Compound  Space group  Case  Method  Remark  Result  expt.
Ni4Ge3Si  #11  (210) face, no spin  DFT (r2SCAN)  -  work function Φ 5.01 eV  -
anti-bixbyite Zn3N2  -  interstitial Ni  DFT (r2SCAN)  -  relaxation volume of one Ni interstitial 11.6 Å3; Δμ_tot of the cell upon incorporation of a single Ni atom 0.00 μB  -
LiAlTe2  #122  (110) face  the study of adsorption in HSE06+D4 (starting from r2SCAN's structures)  -  ΔE_H* (HSE06+D4) 0.72 eV  -
Pb15CrTe16  #229  -  hybrid DFT (HSE06)  -  net magnetization 0.12 μB/atom  -
Ca3Al2O6  #148  -  hybrid DFT (HSE06)  -  E_f -3.07 eV/atom  Ca3Al2O6 (Pa-3): formation enthalpy = -3556.4 kJ/mol (298 K)
TaSi15B8P8  #5  (20-1) face  DFT (r2SCAN)  -  surface energy γ 1.58 J/m2  -
TlAgCdTe3  #8  -  derived from HSE06, and from the study of doping limits (r2SCAN+rVV10, against HSE06's band edges)  -  energy difference between the n-type and p-type doping limits 0.11 eV  -
Co4Pd3  #166  no spin  DFT (r2SCAN)  -  ρ 10.72 g/cc; atomization energy per atom 3.99 eV/atom; density of states at the Fermi energy 2.30 per eV per atom  -
Mn2Pd3  #139  (105) face  DFT (r2SCAN)  -  surface energy γ 1.55 J/m2  -
K2Pt3SnSe6  #166  -  r2SCAN+rVV10  -  bulk modulus B 32 GPa  -
Mg2IrGe  #194  -  DFT (r2SCAN)  -  bulk modulus B 112 GPa  -
Cu12RhO4(PO4)3  #1  -  DFT (r2SCAN)  -  mean atomic volume 11.4 A^3/atom  -
Mg2InAsN4  #31  neutral N-site vacancy  DFT (r2SCAN)  -  M_tot(with vacancy) − M_tot(pristine) 1 μB  -
monoclinic Lu2O3  -  -  DFT (r2SCAN)  -  rigidity modulus 77 GPa; Young's modulus 202 GPa  Lu2O3 (Ia-3): Young's modulus = 178 GPa (ceramic); Lu2O3 (Mn2O3 type, Ia-3): shear modulus = 69.31 GPa (polycrystal, 293 K, 96% dense, resonance)
Hf24MnSi15  #44  -  DFT (r2SCAN)  -  mean atomic volume 18.0 A^3/atom  -
Y3Cu11  #71  -  r2SCAN+rVV10  -  E_f -0.17 eV/atom  -
HfTa5C6  #12  (10-1) face  the study of adsorption in HSE06+D4 (starting from r2SCAN's structures)  -  ΔE_O* (HSE06+D4) 0.01 eV  -
Fe14CoGe  #65  (010) face  DFT (r2SCAN)  -  surface energy γ 2.41 J/m2  -
ZrVTc2  #225  (211) face  DFT (r2SCAN)  -  surface energy γ 2.73 J/m2  -
ZrZn3  #221  (110) face  DFT (r2SCAN)  -  work function Φ 4.03 eV  -
CdZn2Te3  #9  neutral Te-site vacancy  r2SCAN+rVV10  -  M_tot(with vacancy) − M_tot(pristine) 0.00 μB  -
Co3Ir5  C2/c  (010) surface  DFT (r2SCAN)  -  surface energy γ 2.44 J/m2  -
Chevrel phase HoMo6Se8  -  -  DFT (r2SCAN)  4f moments left out  net magnetization 0.00 μB/atom  -
FePd7  #225  elements: metals  DFT (r2SCAN)  -  lowest energy change on exchanging the positions of two dissimilar atoms -0.56 eV  -